Task: estimate the DFT-PBE result for LiScF4 (lithium scandium tetrafluoride) in R-3m, no. 166.
Answer: lowest optical phonon at the zone centre (negative if imaginary) 109.6 cm⁻¹

Task: estimate the GFN1-xTB (tight binding) result for WMoS2Se2 in P-6m2, no. 187 (under biaxial strain of +1% in the (0001) plane) (remark: doubtful: it relaxed to a cell whose proportions differ from the given one's by over 8%).
Answer: lowest optical phonon at the zone centre (negative if imaginary) 22.95 cm⁻¹

Q: What does WC give for Li2AgF3 in P63/mcm?
A: The lowest optical phonon at the zone centre (negative if imaginary) is 59.47 cm⁻¹.

Q: What does DFT-PBE give for WZ indium(III) arsenide (uniaxially strained by +2% along [1-100], zero transverse strain)?
A: The lowest optical phonon at the zone centre (negative if imaginary) is 40.09 cm⁻¹.

Task: estimate the SevenNet-l3i5 (machine-learned potential) result for Ta2Nb4S15 in Cm, no. 8.
Answer: lowest optical phonon at the zone centre (negative if imaginary) 40.56 cm⁻¹

Task: estimate the DFT-PBEsol result for RbLaS2 in R-3m, no. 166 (under biaxial strain of +2.4% in the (10-10) plane).
Answer: lowest optical phonon at the zone centre (negative if imaginary) 60.07 cm⁻¹, mean electronic relative permittivity 4.747 and long-wavelength refractive index (mean over directions) 2.179

Task: estimate the CHGNet 0.3.0 (machine-learned potential) result for LaBiLu2O6 in Pm.
Answer: lowest optical phonon at the zone centre (negative if imaginary) -41.91 cm⁻¹

Q: What does DFT-PBEsol give for β-Si3N4 in P63/m (-2.4% biaxial strain in the (0001) plane)?
A: The lowest optical phonon at the zone centre (negative if imaginary) is 154.3 cm⁻¹.

Q: What does DFT-PBEsol give for PbZn3S4 in P3m1 (on the lattice of CdZn3S4)?
A: The lowest optical phonon at the zone centre (negative if imaginary) is -36.02 cm⁻¹.

Q: What does GFN1-xTB (tight binding) give for GeC (germanium carbide) in P3m1, no. 156 (under biaxial strain of -1.5% in the (0001) plane)?
A: The lowest optical phonon at the zone centre (negative if imaginary) is 87.46 cm⁻¹.

Q: What does PET-MAD-S 1.6 (machine-learned potential) give for NaAlSi in P4/nmm?
A: The lowest optical phonon at the zone centre (negative if imaginary) is 129.1 cm⁻¹.

Q: What does WC give for a two-dimensional crystal of WS2 (tungsten disulphide) (biaxially strained in plane by +0.8%)?
A: The lowest optical phonon at the zone centre (negative if imaginary) is 291.5 cm⁻¹.

Task: estimate the DFT-PBEsol result for SnSi3O8 in Cmmm, no. 65.
Answer: lowest optical phonon at the zone centre (negative if imaginary) 176.9 cm⁻¹ and mean electronic relative permittivity 3.752

Q: What does SevenNet-l3i5+D3(BJ) (machine-learned potential) give for BaAl2SnO6 in R32, no. 155?
A: The lowest optical phonon at the zone centre (negative if imaginary) is -223.5 cm⁻¹.

Q: What does DFT-PBEsol give for MoSiC2 in P3m1, no. 156 (uniaxial strain ε = -1.5% along [0001])?
A: The lowest optical phonon at the zone centre (negative if imaginary) is 153.3 cm⁻¹.

Task: estimate the GFN1-xTB (tight binding) result for hexagonal-diamond Ge in P63/mmc (-1.6% biaxial strain in the (10-10) plane).
Answer: lowest optical phonon at the zone centre (negative if imaginary) 45.47 cm⁻¹

Q: What does PET-OMat-S (machine-learned potential) give for Ni2Au2CdGe in P-6m2, no. 187?
A: The lowest optical phonon at the zone centre (negative if imaginary) is -75.48 cm⁻¹.

Task: estimate the PET-OMat-S+D3(BJ) (machine-learned potential) result for TlMgLaMoO6 in F-43m, no. 216.
Answer: lowest optical phonon at the zone centre (negative if imaginary) -172.5 cm⁻¹

Task: estimate the SevenNet-l3i5 (machine-learned potential) result for CuAu-ordered InGaSb2.
Answer: lowest optical phonon at the zone centre (negative if imaginary) 42.13 cm⁻¹

Q: What does DFT-PBEsol give for Ga3AlAs4 in P3m1, no. 156 (uniaxial strain ε = -1.5% along [0001])?
A: The lowest optical phonon at the zone centre (negative if imaginary) is 46.26 cm⁻¹.

Task: estimate the PET-OMat-S (machine-learned potential) result for GaInAsSb in Pmm2, no. 25 (uniaxial strain ε = -1% along [010]).
Answer: lowest optical phonon at the zone centre (negative if imaginary) 49.49 cm⁻¹

Q: What does DFT-PBEsol give for NaMgHI2 in P2/m, no. 10?
A: The lowest optical phonon at the zone centre (negative if imaginary) is 40.37 cm⁻¹.

Q: What does MACE-MPA-0 (machine-learned potential) give for PtFeCo in I4mm, no. 107 (remark: doubtful: it relaxed to a cell whose proportions differ from the given one's by over 8%)?
A: The lowest optical phonon at the zone centre (negative if imaginary) is 114.8 cm⁻¹.

Q: What does GFN1-xTB (tight binding) give for SiGe in P-3m1, no. 164?
A: The lowest optical phonon at the zone centre (negative if imaginary) is 67.12 cm⁻¹.